Calculations on a gold atom occupying a gallium lattice site in β-gallia [C2/m] (charge +2, on the Ga site with 6 O at 1.94 to 2.07 Å, atom: O with 2 Ga at 1.89 to 2.01 Å and 1 Au at 2.00 Å, 2.0 Å from the defect) with HSE06 ΔSCF on r²SCAN geometries (remark: such values missed their lab check; less sure, as charge may have moved towards the hole) yield an O 1s core-level shift relative to the same site in the perfect crystal of 1.52 eV and an O 1s core-level binding energy shift relative to the average over O sites in the perfect crystal of 1.29 eV.
Calculations on an O atom (bonded to C and Hf) of intact adsorbed Hf(OMe)4 on bare Ru(0001) (coverage 0.99 per nm²) with r²SCAN ΔSCF on r²SCAN+rVV10 geometries (remark: not checked against measurements; the hole is probably overscreened in this small cell) yield a core-level O 1s binding-energy shift (relative to O bonded to C and Hf in gaseous Hf(OMe)4, after adding the adsorbate-free surface's work function) of -0.52 eV and a final-state (screening) part of the O 1s shift (relative to O bonded to C and Hf in gaseous Hf(OMe)4, after adding the adsorbate-free surface's work function) of -1.84 eV.
Calculations on an O atom (bonded to 2 Si at 1.63 to 1.68 Å with an angle of 121°; 3.3 Å from the defect's centre; 0.5 Å into the Si from the interface) at a Si dangling bond (backed by three Si, a model of the Pb1 centre) (charge 0; spin moment 1 μB; 1.1 Å into the Si from the interface) in a stack of SiO2 on Si(001) under 1.5% biaxial tension with HSE06 ΔSCF (remark: atoms' shifts narrowly missed their lab check; one small model of the interface; the mean of any spin-split line) yield an O 1s core-level shift relative to the same atom in the defect-free structure of -0.01 eV.
With HSE06 ΔSCF on r²SCAN geometries, we obtain for a complex of interstitial oxygen and a germanium atom occupying a silicon lattice site in beta-trisilicon tetranitride (charge 0, atom: O with 1 N at 1.51 Å and 1 Si at 1.82 Å, part of the defect) (remark: such values missed their lab check) an O 1s core-level binding energy shift relative to substitutional O on the N site in charge state +1 of -2.46 eV.
Calculations on an O atom (of a hydroxyl; neighbours Ga at 1.90 Å (which has 4 O), In at 2.61 Å (6 O); H at 0.984 Å; 0.98 Å from the defect) at interstitial H (charge +1; as a hydroxyl; nearest metals Ga at 2.4 Å, In at 2.6 Å, In at 2.7 Å, In at 2.8 Å and In at 3.1 Å) in amorphous multicomponent oxide with In, Ga and Zn cations in a mole ratio of 2:1:3 with HSE06 ΔSCF on r²SCAN geometries (remark: a learned potential made the glass; without the cell's charged background, about 0.2 eV higher per unit of positive charge) yield an O 1s binding energy relative to the average for oxygen in the defect-free film of 1.45 eV.
Calculations on an O atom (of a hydroxyl; neighbours Ga at 1.89 Å (which has 4 O), Ga at 1.89 Å (4 O); H at 1.005 Å; 1.0 Å from the defect) at interstitial H (charge +1; as a hydroxyl; nearest metals Ga at 2.4 Å, Zn at 2.6 Å, Ga at 2.6 Å, Ga at 3.1 Å and Zn at 3.1 Å) in amorphous InGaZnO4 with r²SCAN ΔSCF (remark: a learned potential made the glass; without the cell's charged background, about 0.2 eV higher per unit of positive charge) yield an O 1s binding energy relative to the average for oxygen in the defect-free film of 2.35 eV.
Calculations on the silicon vacancy in low quartz (silicon(IV) oxide) (charge -4, atom: O with 1 Si at 1.54 Å, 1.7 Å from the defect) with PBEsol ΔSCF on r²SCAN geometries (remark: such values missed their lab check; an unsure alignment) yield an O 1s core-electron binding energy shift (ΔCEBE) relative to the pristine lattice of -6.60 eV.
Calculations on an O atom (bonded to 4 Al at 1.85 to 1.98 Å; 4.0 Å from the defect's centre; 1.1 Å into the amorphous Al2O3 from the interface) at an O vacancy (charge +2; 5.1 Å into the amorphous Al2O3 from the interface) in a stack of amorphous Al₂O₃ on an amorphous InGaZnO₄ substrate with HSE06 ΔSCF (remark: atoms' shifts narrowly missed their lab check; one small model of the interface; includes a wider rearrangement of the stack; not converged with the cell's size) yield an O 1s core-level shift relative to the same atom in the defect-free structure of 1.59 eV.
Calculations on an O atom (neighbours Zn at 2.07 Å (which has 4 O), In at 2.13 Å (5 O), In at 2.14 Å (5 O), In at 2.14 Å (5 O); 2.26 Å from the defect) at an O vacancy (charge +2; the missing O was bonded to 4 In; nearest metals In at 2.3 Å, In at 2.3 Å, In at 2.3 Å, In at 2.5 Å and In at 3.3 Å) in a-InZnO (In:Zn = 1:1) with LAK ΔSCF on r²SCAN geometries (remark: not checked against measurements; a learned potential made the glass; the structure isn't a minimum in HSE06; includes a lasting rearrangement of the glass; without the cell's charged background, about 0.2 eV higher per unit of positive charge) yield an O 1s binding energy relative to the average for oxygen in the defect-free film of 0.53 eV.
Calculations on an O atom (neighbours Zn at 1.98 Å (which has 4 O), In at 2.06 Å (5 O), In at 2.10 Å (5 O); 2.53 Å from the defect) at an O vacancy (charge 0; the missing O was bonded to 2 In and 2 Zn; nearest metals In at 2.0 Å, Zn at 2.0 Å, Zn at 2.1 Å, In at 2.4 Å and Zn at 3.4 Å) in a-InZnO (In:Zn = 1:2) with LAK ΔSCF on r²SCAN geometries (remark: not checked against measurements; a learned potential made the glass; it may ionize in a larger cell) yield an O 1s binding energy relative to the average for oxygen in the defect-free film of -0.22 eV.
Calculations on an O atom (neighbours In at 2.07 Å (which has 5 O), In at 2.09 Å (6 O), In at 2.12 Å (6 O)) in amorphous multicomponent oxide with In, Ga and Zn cations in a mole ratio of 2:2:1 (defect-free, quenched sample 2) with LAK ΔSCF on r²SCAN geometries (remark: not checked against measurements; a learned potential made the glass) yield an O 1s binding energy relative to the average for oxygen in the defect-free film of -0.83 eV.
With PBEsol ΔSCF on HSE06 geometries, we obtain for an O atom (bonded to 2 Si at 1.62 to 1.63 Å with an angle of 143°; 5.2 Å from the defect's centre; 4.5 Å into the amorphous SiO2 from the interface) at an O vacancy (charge 0; 4.6 Å into the amorphous SiO2 from the interface) in a stack of (100)-oriented orthorhombic Hf₀.₅Zr₀.₅O₂ on amorphous SiO₂ (remark: atoms' shifts narrowly missed their lab check; one small model of the interface; the alloy is an ordered stand-in; includes this model's interface dipole) a core-level O 1s binding-energy shift (relative to the mean line inside the orthorhombic Hf0.5Zr0.5O2 without the defect) of 1.68 eV, an initial-state part of the O 1s shift (relative to the mean line inside the orthorhombic Hf0.5Zr0.5O2 without the defect) of 0.08 eV and an O 1s ΔBE, final-state part (ref. mean line inside defect-free o-Hf₀.₅Zr₀.₅O₂) of 1.60 eV.
With r²SCAN ΔSCF on r²SCAN+rVV10 geometries, we obtain for an O atom (in O2; bonded to O, and to Ge of the surface) of reacted O3 (split into O (on Si) and O2 (on Ge and Si)) on H/Si₀.₅Ge₀.₅(100)-(2×1) with two H per dimer, one on each atom (coverage 0.82 per nm²) (remark: not checked against measurements; one random arrangement of the alloy; other products may be lower; less sure, as electrons probably drifted into a level that the hole pulls down) a ΔBE(O 1s) vs. O bonded to O in O₃(g) of -5.09 eV and a final-state contribution to the O 1s core-level shift relative to O bonded to O in gas-phase O₃ of -3.27 eV.
Calculations on the O atom (of those within 4 Å) whose 1s level changes most at an O vacancy (charge +2) in amorphous multicomponent oxide with In, Ga and Zn cations in a mole ratio of 1:3:6 with r²SCAN ΔSCF (remark: not checked against measurements; a learned potential made the glass; without the cell's charged background, about 0.2 eV higher per unit of positive charge; some sites aren't minima in HSE06; some sites include a lasting rearrangement of the glass) yield an O 1s BE shift vs. the defect-free film's O mean (average of 17 sites) of 0.15 eV, an O 1s core-level shift (CLS) from the mean O 1s BE of the defect-free film, minimum across 17 sites of -0.86 eV, a XPS binding-energy shift of O 1s from the oxygen average in the defect-free film (highest value among 17 sites) of 0.86 eV, a relative O 1s binding energy (O mean in the defect-free film set to zero), mean across the 3 sites with 2 Ga + 1 Zn coordination of 0.23 eV, a mean O 1s core-level binding-energy shift over the 3 sites bonded to 1 In, 1 Ga and 1 Zn (relative to the O mean in the defect-free film) of 0.04 eV and a mean O 1s core-level binding-energy shift over the 4 sites bonded to 1 In, 1 Ga and 2 Zn (relative to the O mean in the defect-free film) of 0.40 eV.
With HSE06 ΔSCF, we obtain for an O atom (bonded to 1 Si at 1.66 Å and 2 Hf at 2.06 to 2.32 Å; 2.9 Å from the defect's centre; 0.2 Å into the amorphous SiO2 from the interface) at interstitial O (charge -2; 0.6 Å into the amorphous SiO2 from the interface) in a stack of orthorhombic HfO2(100) on amorphous SiO2 (remark: atoms' shifts narrowly missed their lab check; one small model of the interface; includes this model's interface dipole) a core-level O 1s binding-energy shift (relative to the mean line inside the orthorhombic HfO2 without the defect) of 0.64 eV.
With r²SCAN ΔSCF on HSE06 geometries, we obtain for an O atom (bonded to 2 Ga at 1.88 to 2.13 Å, 1 Al at 1.94 Å and 1 In at 2.42 Å; 2.8 Å from the defect's centre; 0.2 Å into the amorphous InGa3Zn2O8 from the interface) at an O vacancy with added Cl (charge +1; 0.8 Å into the amorphous InGa3Zn2O8 from the interface) in a stack of amorphous Al₂O₃ on an amorphous InGa₃Zn₂O₈ substrate (remark: atoms' shifts narrowly missed their lab check; one small model of the interface) an O 1s core-level shift relative to the same atom in the defect-free structure of 0.54 eV.
With r²SCAN ΔSCF on r²SCAN+rVV10 geometries, we obtain for an O atom (in OH; bonded to H, and to Si of the surface) of reacted EtCOOH (split into C3H5O (on Co and Si) and OH (on Si)) on clean Si-Co-Si trilayer-terminated CoSi₂(111) (coverage 0.91 per nm²) (remark: not checked against measurements; other products may be lower) a core-level O 1s binding-energy shift (relative to O bonded to H and C in gaseous EtCOOH, after adding the adsorbate-free surface's work function) of -3.51 eV, an initial-state part of the O 1s shift (relative to O bonded to H and C in gaseous EtCOOH, after adding the adsorbate-free surface's work function) of -0.30 eV and a final-state (screening) part of the O 1s shift (relative to O bonded to H and C in gaseous EtCOOH, after adding the adsorbate-free surface's work function) of -3.21 eV.
With r²SCAN ΔSCF on r²SCAN+rVV10 geometries, we obtain for an O atom (bonded to C and Al, and to Hf of the surface) of intact adsorbed AlMe2(OiPr) on amorphous HfO₂ bearing 6.7 OH groups per square nanometer (coverage 0.84 per nm²) (remark: not checked against measurements; one small patch, and a learned potential made the glass) an O 1s core-electron binding energy shift (ΔCEBE) from O bonded to both C and Al in an isolated (CH3)2AlOCH(CH3)2 molecule of -0.91 eV, an initial-state part of the O 1s shift (relative to O bonded to C and Al in gaseous AlMe2(OiPr)) of 0.40 eV and a final-state (screening) part of the O 1s shift (relative to O bonded to C and Al in gaseous AlMe2(OiPr)) of -1.31 eV.
With HSE06 ΔSCF on r²SCAN geometries, we obtain for an O atom (of a hydroxyl; neighbours Zn at 1.93 Å (which has 4 O), Zn at 2.01 Å (4 O); H at 0.970 Å; 0.97 Å from the defect) at interstitial H (charge +1; as a hydroxyl; nearest metals Zn at 2.5 Å, Zn at 2.7 Å, Zn at 2.8 Å, Ga at 2.8 Å and Ga at 3.1 Å) in amorphous Ga-Zn oxide (Ga:Zn = 1:2) (remark: a learned potential made the glass; includes a lasting rearrangement of the glass; without the cell's charged background, about 0.2 eV higher per unit of positive charge) an O 1s binding energy relative to the average for oxygen in the defect-free film of 0.56 eV.
Calculations on an O atom (bonded to 3 Al at 1.79 to 1.84 Å; 2.5 Å from the defect's centre; 5.2 Å into the amorphous Al2O3 from the interface) at an O vacancy (charge -2; 4.4 Å into the amorphous Al2O3 from the interface) in a stack of amorphous Al₂O₃ on an amorphous SiO₂ substrate with HSE06 ΔSCF (remark: atoms' shifts narrowly missed their lab check; one small model of the interface; includes a wider rearrangement of the stack) yield an O 1s core-level shift relative to the same atom in the defect-free structure of -1.12 eV.
Calculations on an O atom (neighbours Zn at 1.92 Å (which has 4 O), Ga at 1.95 Å (5 O), In at 2.19 Å (5 O), In at 2.22 Å (6 O)) in amorphous multicomponent oxide with In, Ga and Zn cations in a mole ratio of 1:2:1 (defect-free, quenched sample 3) with HSE06 ΔSCF on r²SCAN geometries (remark: not checked against measurements; a learned potential made the glass) yield an O 1s binding energy relative to the average for oxygen in the defect-free film of -0.37 eV.
Calculations on an O atom (bonded to 4 Hf at 2.12 to 2.33 Å; 2.5 Å from the defect's centre; 4.3 Å into the monoclinic HfO2(010) from the electrode's outer plane) at an O vacancy (2.0 Å into the monoclinic HfO2(010) from the electrode's outer plane) in a stack of monoclinic HfO₂(010) slab contacted on both sides by TiN(001), with a surplus of 3.7 O atoms nm⁻² with r²SCAN ΔSCF (remark: atoms' shifts narrowly missed their lab check; one small model of the interface; a lower structure may be missing) yield an O 1s core-level shift relative to the same atom in the defect-free structure of 0.12 eV.
Calculations on a zinc atom occupying a titanium lattice site in rutile (titanium(IV) oxide) (charge 0, atom: O with 1 O at 1.48 Å and 3 Ti at 2.08 to 2.22 Å, 4.3 Å from the defect) with PBEsol ΔSCF on r²SCAN geometries (remark: such values missed their lab check; less sure, as charge may have moved towards the hole) yield an O 1s core-electron binding energy shift (ΔCEBE) relative to the pristine lattice of 2.50 eV.
Calculations on a surface O atom (bonded to H and 2 La, and to Zr of the adsorbate; donating an H bond to O; 0.1 Å above the adsorbate-free surface's top heavy atom) beside the adsorbed product of the step O-H* + ZrCp(NMe2)3 → O-Zr(C5H5)(NMe2)2* + HNMe2 on hydroxylated hexagonal La₂O₃(0001) (10.0 OH/nm²) (coverage 0.83 per nm²) with PBEsol ΔSCF on r²SCAN+rVV10 geometries (remark: its lab check passed, but had no case like this; one of several forms of this termination; the surface is metastable, as it has a lower form; the substrate's O line converged slowly; the product may have lower forms; a little less sure, as it converged slowly) yield a XPS chemical shift of O 1s from the substrate component of 2.23 eV.